When the (110) surface of Rb2ZnSnO4 (C2221) is calculated with r²SCAN, the IP is 4.68 eV. We ran r²SCAN on the (01-12) face of InPO<sub>4</sub> (P3<sub>1</sub>21) and found that its IP is 7.72 eV. We ran r2SCAN+rVV10 on the (1 1 1) face of CaMgSnS<sub>4</sub> (P2/m) and found that its IP is 5.78 eV. When the (3 1 1) face of fluorite-type MgF<sub>2</sub> (Fm-3m) is calculated with r²SCAN, the IP is 9.08 eV. When the (0 0 1) face of LiCa<sub>2</sub>ICl<sub>3</sub>F (P-1) is calculated with r2SCAN+rVV10, the IP is 7.39 eV. We ran r²SCAN on the (101) surface of KNaP2 (P212121) and found that its IP is 1.86 eV. We ran r2SCAN+rVV10 on the (0001) face of Bi<sub>2</sub>GeS<sub>4</sub> (R-3m) and found that its IP is 6.25 eV. We ran r2SCAN+rVV10 on the (110) surface of Tl2InGaTe4 (I-42m) and found that its IP is 4.52 eV.